DFT results

compound & symmetry & case & method & remark & calculated VBM–CBM gap [eV] & expt. \\
\hline
hexagonal Ti₆CoNi & P6̄m2 & - & SCAN & - & 0.0 & - \\
triclinic Pb₄Cd₂O₄BrCl₃ & P1 & (010)-plane biaxial strain: +1.5% & DSH & - & 4.0 & - \\
1T-titanium disulphide & - & sheared by +1.5% between the [11̄00] and [112̄0] axes & r2SCAN+D3(BJ) & doubtful: the gap is so narrow that the bands may be crossed or inverted & 0.1 & unstrained TiS2 (1T, P-3m1): band gap 0.17 eV \\
triclinic manganese fluorotitanate (MnTiF₆) & P1̄ & (010)-plane biaxial strain: -2% & PBEsol & - & 1.1 & - \\
bromoform (CHBr₃) & P6₃ & at a pressure of 1.5 GPa & rVV10 & - & 3.2 & - \\
cubic dimagnesium iron hexahydride (Mg₂FeH₆) & Fm3̄m & - & WC & - & 1.8 & - \\
triclinic C₄H₆Cl₁₀Ge₄ & P1̄ & using the C₄H₆Cl₁₀Si₄ cell parameters & r2SCAN+D3(BJ) & - & 4.3 & - \\
TaNb2Si6 & P1 & - & PBEsol+DMFT & - & 0.0 & - \\
orthorhombic Nb₂WHfO₈ & Cmmm & - & optB86b-vdW & - & 0.0 & - \\
monoclinic ordered Ta₀.₂₅Nb₀.₇₅P & Cm & - & HSE06 & - & 0.0 & - \\
cubic Ta₃TiC₄ & Pm3̄m & - & r²SCAN & - & 0.0 & - \\
C14H14Br2N2OZn & P-1 & - & GW (G0W0@PBEsol) & - & 3.8 & - \\